Computed values

Calculations on a sodium dopant on a silicon site in 4H-SiC (P63mc) (1×10²⁰ cm⁻³ defects of charge -3 on quasi-cubic Si sites of the 4H lattice, mean over crystal directions, ignoring scattering by free carriers) with r2SCAN + T-matrix and Boltzmann transport (remark: this method missed its lab check on dopants that give free carriers; the defect's scattering is probably a little low) yield a lattice thermal conductivity at 200 K of 403 W/(m K), a lattice thermal conductivity at 400 K of 159 W/(m K) and a lattice thermal conductivity at 600 K of 104 W/(m K).